First-principles data

With r2SCAN, we obtain for Ge3La3Sc (P21/c, No. 14) a total magnetic moment per atom of 0.0 μB/atom.
Calculations on AuHg2Rh3Y2(211) surface (Pmmm, No. 47) with r2SCAN+rVV10 yield an electron work function of 4.3 eV.
Calculations on BaY2WTe6 (P63/m) with r2SCAN yield a density of 5.56 g/cm3, a decomposition energy ΔE_d (compound minus competing phases) of 170 meV atom⁻¹, a cohesive energy E_c of 4.35 eV/atom and a total DOS at the Fermi energy of 0.23 per eV per atom.
With r2SCAN+rVV10, we obtain for CaLa2ZrSe6 (C2/c) a formation energy of -2.1 eV/atom.
Calculations on Zr3W2O10 (P21/c) with HSE06 yield a calculated direct band gap of 0.99 eV, a density of 7.37 g/cm3 and a decomposition energy ΔE_d (compound minus competing phases) of 50 meV atom⁻¹.
With r2SCAN, we obtain for Au7Sn2C (P-1) an atomic volume of 19 Å³/atom.
With r2SCAN+rVV10, we obtain for NbO4Si (P1, No. 1) an atomic volume of 13 Å³/atom.
Calculations on BaSc2Sn3 (C2/m, No. 12) with r2SCAN (remark: the magnetic order is undecided) yield a largest local moment of 0.29 μB, a μ_0M of 0.03 T, an absolute value of the spin polarization at E_F of 19 % and an E(lowest non-FM order) − E(FM) of 0.0 meV per magnetic atom.
Calculations on Cr2SnO5 (P21/c) with r2SCAN+U+rVV10 yield a total magnetic moment per atom of 0.0 μB/atom.
Calculations on Rh2Se5Si (P-1, No. 2) with r2SCAN+rVV10 yield a formation energy of -0.4 eV/atom.
Calculations on BBeNb(10-12) surface (P-6m2, No. 187) with r2SCAN yield a surface energy σ of 3.7 J/m^2.
With r2SCAN+U, we obtain for ZnNi2ZrO5 (Pmma) a largest local moment of 1.65 μB, a μ_0M of 0.00 T and an E(lowest non-FM order) − E(FM) of -109 meV per magnetic atom.
Calculations on Ba3Ge2Sn4(01-12) surface (P-3m1, No. 164) with r2SCAN yield an electron work function of 3.5 eV.
With r2SCAN+rVV10, we obtain for the (010) surface of claudetite I (arsenious oxide) a surface energy σ of 0.1 J/m^2.
With r2SCAN+rVV10, we obtain for Bi2NiS5 (P2/m, No. 10) a total magnetic moment per atom of 0.0 μB/atom.
With r2SCAN+U, we obtain for BaCoPtO4 (P1) a calculated bandgap of 0.8 eV.
With r2SCAN+rVV10, we obtain for I2OV2 (I4/mmm, No. 139) a calculated bandgap of 0.7 eV.
With r2SCAN, we obtain for O24Sb7Y9 (R3, No. 146) a density of 5.34 g/cm3, a decomposition energy ΔE_d (compound minus competing phases) of 145 meV atom⁻¹ and a cohesive energy E_c of 5.80 eV/atom.
Calculations on As4La3Li3 (I-43d, No. 220) with r2SCAN yield an atomic volume of 22 Å³/atom.
When Sb2S3 (Pnma) is measured, the electronic permittivity is 7.2 (orthorhombic, in the basal plane). With r2SCAN, we obtain for stibnite Sb2S3 (Pnma) an electronic contribution to the dielectric constant from r2SCAN of 11.17.
With r2SCAN, we obtain for CoZn (P21/m, No. 11) a decomposition energy ΔE_d (compound minus competing phases) of 67 meV atom⁻¹ and a total DOS at the Fermi energy of 0.49 per eV per atom.
With r2SCAN+U, we obtain for FeO4Zn3 (C222, No. 21) a density of 5.52 g/cm3, a decomposition energy ΔE_d (compound minus competing phases) of 321 meV atom⁻¹ and a total DOS at the Fermi energy of 0.02 per eV per atom.
With r2SCAN, we obtain for Hf3N3Y (I4132, No. 214) a total magnetic moment per atom of 0.0 μB/atom.
Calculations on CrGaMoTe4 (C2/m, No. 12) with r2SCAN+rVV10 yield an atomic volume of 26 Å³/atom.